## Ir<sub>3</sub>Ru<sub>3</sub>W<sub>2</sub> (#187), neutral W on the Ru site, 24-site supercell, all Δμ = 0 relative to the elemental phases
mBEEF results
remark: doubtful: it includes the strain energy of another functional's geometry
formation energy: 0.71 eV

## Hf<sub>3</sub>Ni<sub>4</sub>Si<sub>4</sub> (#71), neutral Ni vacancy, 33-site supercell, all Δμ = 0 relative to the elemental phases
r2SCAN meta-GGA results
formation energy: 2.08 eV

## O<sub>4</sub>SnSr<sub>2</sub> (#55), neutral Sr vacancy, 28-site supercell, all Δμ = 0 relative to the elemental phases
DFT (PBEsol) results
formation energy: 8.55 eV

## Ag<sub>2</sub>CaGa<sub>2</sub> (#129), neutral Ga vacancy (4-fold site), 30-site supercell, all Δμ = 0 relative to the elemental phases
PET-MAD-S 1.6 (machine-learned potential) results
formation energy: 0.90 eV

## AsFO (#4), neutral As vacancy, 36-site supercell, all Δμ = 0 relative to the elemental phases
MACE-MPA-0+D3(BJ) (machine-learned potential) results
formation energy: 4.94 eV

## N<sub>4</sub>Nb<sub>3</sub>Zr (#187), neutral Nb vacancy (site 1 of 2), 32-site supercell, all Δμ = 0 relative to the elemental phases
HSE06 hybrid DFT results
remark: doubtful: it includes the strain energy of another functional's geometry
formation energy: 3.54 eV

## Al<sub>2</sub>AsGaN<sub>2</sub> (#1), neutral Cu interstitial defect, 24-site supercell, all Δμ = 0 relative to the elemental phases
HSE06 hybrid DFT results
remark: doubtful: it includes the strain energy of another functional's geometry
formation energy: 2.28 eV

## PdCu3 (P63/mmc), neutral N interstitial, 24-atom cell, Pd-rich
r²SCAN+rVV10 results
remark: doubtful
formation energy: 1.32 eV

## Pd14InSb (P4/mmm), neutral Pd vacancy (site 4 of 5), 32-atom cell, from the pure elements
PET-OMAD-S (machine-learned potential) results
formation energy: 1.67 eV

## Ag<sub>2</sub>Ni<sub>3</sub>Pd<sub>3</sub>Sn<sub>4</sub> (#10), neutral Ag vacancy (site 2 of 2), 24-site supercell, all Δμ = 0 relative to the elemental phases
r²SCAN+rVV10 results
remark: doubtful: it includes the strain energy of another functional's geometry
formation energy: 0.49 eV

## MoS<sub>2</sub>Te<sub>2</sub>W, neutral S on the Te site (next to 2 Mo and 1 W) in a sheet, 36-site supercell, all Δμ = 0 relative to the elemental phases
r2SCAN meta-GGA results
formation energy: -1.48 eV

## Ca<sub>2</sub>Cu<sub>4</sub>PSi<sub>3</sub> (#99), neutral Cu vacancy (next to 2 P and 2 Si), 30-site supercell, all Δμ = 0 relative to the elemental phases
WC results
remark: doubtful: it includes the strain energy of another functional's geometry
formation energy: 1.13 eV

## F<sub>6</sub>NbZn (#148), neutral Nb vacancy, 32-site supercell, all Δμ = 0 relative to the elemental phases
SOGGA results
remark: doubtful: it includes the strain energy of another functional's geometry
formation energy: 6.58 eV

## BaGa<sub>6</sub>Pd (#123), neutral Ga on the Pd site, 32-site supercell, all Δμ = 0 relative to the elemental phases
DFT-LDA results
remark: doubtful: it includes the strain energy of another functional's geometry
formation energy: 1.17 eV

## C15b MgNi<sub>4</sub>Y, neutral Mg vacancy, 24-site supercell, all Δμ = 0 relative to the elemental phases
r²SCAN+rVV10 results
formation energy: 1.43 eV

## Co<sub>3</sub>Ru<sub>3</sub>TiW (#99), neutral Ti vacancy, 32-site supercell, all Δμ = 0 relative to the elemental phases
HSE06 hybrid DFT results
remark: doubtful: it includes the strain energy of another functional's geometry
formation energy: 5.15 eV